Calculations on one Pt atom on free-standing monolayer 1H-MoS2 with two S vacancies, one in each face and as close as they can be, at 2% biaxial tension with RPBE on r2SCAN+rVV10 geometries (remark: not checked against measurements; the top is a crossing of two electronic states; leaving the opening costs more) yield a through-sheet diffusion barrier from where the atom lands of 1.81 eV.
With HSE06+rVV10 on r2SCAN+rVV10 geometries, we obtain for Ta adatom on freestanding h-BN monolayer with a B vacancy, biaxially stretched by 2% (remark: not checked against measurements; assumes that the spin changes freely; leaving the opening costs more) a through-sheet diffusion barrier from where the atom lands of 0.64 eV.
Calculations on single Ga atom on suspended single-layer InSe with one V_Se in the top face with HSE06+rVV10 on r2SCAN+rVV10 geometries (remark: not checked against measurements; a trap on the path costs more to leave) yield an E_a for penetration of the sheet from above, from the landing site of 1.60 eV and a through-sheet diffusion barrier from below, starting at the landing site of 1.61 eV.
Calculations on one Br atom on free-standing graphene with a single C vacancy whose 3 rim atoms are replaced by N with r2SCAN+rVV10 (remark: r2SCAN+rVV10 missed the one such barrier measured; bonds of the sheet break open; the atom probably desorbs more easily than it passes) yield a permeation barrier across the sheet relative to the landing site of 6.43 eV and a permeation barrier from the most stable adsorption site of 6.44 eV.
With RPBE-D3(0) on r2SCAN+rVV10 geometries, we obtain for one P atom on free-standing monolayer 1H-WSe₂ lacking two Se atoms, one from each face and as near each other as possible (remark: r2SCAN+rVV10 missed the one such barrier measured; bonds of the sheet break open; only between two bound sites, not for getting free; leaving the opening costs more; partly strain, at r2SCAN+rVV10's lattice constant) a permeation barrier across the sheet relative to the landing site of 1.33 eV.
Calculations on isolated Sr atom on substrate-free 1T-HfS₂ single layer with a cross-layer S vacancy pair on nearest-neighbour top and bottom sites with RPBE on r2SCAN+rVV10 geometries (remark: not checked against measurements; assumes that the spin changes freely) yield a through-sheet diffusion barrier from where the atom lands of 1.91 eV.
With RPBE on r2SCAN+rVV10 geometries, we obtain for lone zinc atom on a free-standing one-layer 1T-PtS₂ membrane with one missing S atom in the top face (remark: not checked against measurements; assumes that the spin changes freely) an E_a for penetration of the sheet from above, from the landing site of 1.82 eV and a through-sheet diffusion barrier from below, starting at the landing site of 1.73 eV.
With HSE06+rVV10 on r2SCAN+rVV10 geometries, we obtain for single Re atom on suspended single-layer GaS with one V_S in the top face (remark: not checked against measurements; the top is a crossing of two electronic states; a trap on the path costs more to leave; from below, a trap on the path costs more to leave; the highest hop lies on one face, not in the crossing; leaving the opening costs more) an E_a for penetration of the sheet from above, from the landing site of 3.31 eV and a through-sheet diffusion barrier from below, starting at the landing site of 0.54 eV.
Calculations on lone strontium atom on a free-standing one-layer 1T-PtSe₂ membrane with one missing Se atom in the top face with RPBE on r2SCAN+rVV10 geometries (remark: not checked against measurements) yield an E_a for penetration of the sheet from above, from the landing site of 2.26 eV and a through-sheet diffusion barrier from below, starting at the landing site of 1.83 eV.
With rev-vdW-DF2 on r2SCAN+rVV10 geometries, we obtain for Cd single atom + V_Se(top) + V_Se(bottom), same column, in free-standing 1H-MoSe₂ monolayer (remark: not checked against measurements; assumes that the spin changes freely) a through-sheet diffusion barrier from where the atom lands of 2.18 eV.
With rev-vdW-DF2 on r2SCAN+rVV10 geometries, we obtain for Ga single atom + 2 V_S (adjacent, both top layer) in free-standing 1H-WS₂ monolayer (remark: not checked against measurements) an E_a for penetration of the sheet from above, from the landing site of 4.15 eV and a through-sheet diffusion barrier from below, starting at the landing site of 3.80 eV.
With rev-vdW-DF2 on r2SCAN+rVV10 geometries, we obtain for isolated Fe atom on substrate-free 1T-HfS₂ single layer with a cross-layer S vacancy pair on nearest-neighbour top and bottom sites (remark: not checked against measurements) a through-sheet diffusion barrier from where the atom lands of 1.30 eV.
Calculations on one N atom on free-standing graphene with a divacancy rebuilt as three pentagons and three heptagons with r2SCAN+rVV10 (remark: r2SCAN+rVV10 missed the one such barrier measured; bonds of the sheet break open; only between two bound sites, not for getting free; leaving the opening costs more) yield a permeation barrier across the sheet relative to the landing site of 0.16 eV.
Calculations on a lone indium (In) atom on free-standing pristine monolayer 1H-WSe₂, lattice stretched 6% in both in-plane directions with rev-vdW-DF2 on r2SCAN+rVV10 geometries (remark: not checked against measurements) yield a through-sheet diffusion barrier from where the atom lands of 3.02 eV.
With rev-vdW-DF2 on r2SCAN+rVV10 geometries, we obtain for lone Cs atom on a substrate-free pristine InSe single layer (remark: not checked against measurements) a through-sheet diffusion barrier from where the atom lands of 3.00 eV.
With HSE06+rVV10 on r2SCAN+rVV10 geometries, we obtain for one Ca atom on a free-standing 1H-MoSe₂ sheet with a MoSe3 vacancy complex cut from the top side, three Se neighbours of the missing Mo being absent (remark: not checked against measurements; the saddle is unconfirmed; leaving the opening costs more) an E_a for penetration of the sheet from above, from the landing site of 0.77 eV and a through-sheet diffusion barrier from below, starting at the landing site of 0.60 eV.
Calculations on one Se atom on free-standing pristine monolayer 1H-WS2 with rev-vdW-DF2 on r2SCAN+rVV10 geometries (remark: r2SCAN+rVV10 missed the one such barrier measured; bonds of the sheet break open; new bonds form within the sheet; the atom probably desorbs more easily than it passes; partly strain, at r2SCAN+rVV10's lattice constant) yield a permeation barrier across the sheet relative to the landing site of 7.15 eV.
Calculations on lone strontium adatom on suspended monolayer 1H-MoS₂ with one oxygen dopant replacing an S atom of the upper face with RPBE on r2SCAN+rVV10 geometries (remark: not checked against measurements; assumes that the spin changes freely) yield an E_a for penetration of the sheet from above, from the landing site of 8.04 eV and a through-sheet diffusion barrier from below, starting at the landing site of 7.26 eV.
Calculations on single Mo atom on suspended single-layer 1H-MoTe₂ with one V_Te in the top face with rev-vdW-DF2 on r2SCAN+rVV10 geometries (remark: not checked against measurements; assumes that the spin changes freely; leaving the opening costs more) yield an E_a for penetration of the sheet from above, from the landing site of 2.50 eV and a through-sheet diffusion barrier from below, starting at the landing site of 2.50 eV.